Calculated properties

C₄H₁₂Br₄CuN₂ (C2/c, no. 15)
functional: DFT (LDA)
largest local magnetic moment (spin contribution): 0.412 μ_B

Cd₂Zn₃Te₂O₃ (P1, no. 1), fixed Mg₂Zn₃Te₂O₃ cell
functional: DFT (LDA)
calculated energy gap: 0.00 eV

Ca₆HfS₈ (Fm3̄m, no. 225)
functional: WC
electron effective mass m*: 0.52 m₀

SiH3F (P21/c)
functional: TASK
electron effective mass m*: 1.21 m₀

Hf5Ga3 (P63/mcm), -0.8% biaxial strain in the (0001) plane
functional: DFT-r2SCAN
density of states N(E) averaged over approximately EF ± 0.4 eV: 0.620 states/eV per atom
energy relative to the unstrained structure: 2.522 meV atom⁻¹
mean in-plane stress (negative in compression): -2.554 GPa

Zr₄Co₂NiZn (R3̄m, no. 166)
functional: SevenNet-l3i5 (machine-learned potential)
remark: without LO-TO splitting
ω_max(Γ): 168 cm-1

Fe7InN2 (P4/mmm)
functional: SOGGA
net magnetic moment μ: 1.21 μB/atom

Co₄PtPd₂Ni₃ (P4mm, no. 99)
functional: DFT-PBEsol
density of states N(E) averaged over approximately EF ± 0.2 eV: 1.312 states/eV per atom
near-EF spin polarization: -70.23 %
Hill shear modulus: 99.12 GPa
E_VRH: 259.9 GPa
elastic stiffness constant C11: 401.4 GPa
elastic stiffness constant C12: 110.9 GPa

V2MoGe2 (P4/mbm)
functional: DFT-r2SCAN
density of states N(E) averaged over approximately EF ± 0.2 eV: 0.803 states/eV per atom

Ta₂Ru₄CoNi (P4/mmm, no. 123), -3% [001] uniaxial strain
functional: DFT-PBEsol
volume per atom: 13.4 Å³/atom

Ba₂ZnS₃ (Pnma, no. 62), +1.6% equibiaxial strain in (001), other strain components zero
functional: DFT-r2SCAN
electron effective mass m*: 0.59 m₀

BaCu₂P₂ (P4/nmm, no. 129)
functional: DFT-r2SCAN
density of states N(E) averaged over approximately EF ± 0.2 eV: 0.382 states/eV per atom

FePt₆In (P4/mmm, no. 123)
functional: PET-OMat-S (machine-learned potential)
compression modulus: 198 GPa

V3In2 (R-3m), at 2 GPa
functional: DFT-PBEsol
density of states N(E) averaged over approximately EF ± 0.2 eV: 0.880 states/eV per atom

Hf₃SnC₂ (P6₃/mmc, no. 194)
functional: PET-MAD-S 1.6 (machine-learned potential)
remark: without LO-TO splitting
ω_max(Γ): 585 cm-1

ordered CdSe₀.₅Te₀.₅ (Amm2, no. 38)
functional: DFT (LDA)
calculated energy gap: 0.00 eV